formula & symmetry & functional & density [g/cm³] & cohesive energy [eV/atom] & expt. \\
\hline
silver indium telluride & Ibam, #72 & r²SCAN+rVV10 & 6.37 & 2.98 & AgInTe2 (I-42d): cohesive energy 2.68 eV per atom (mass spectrometry); AgInTe2 (chalcopyrite, I-42d): density 6.08 g/cm³ \\
PbBi2O4 & I4/mmm & r²SCAN+rVV10 & 9.19 & 3.94 & - \\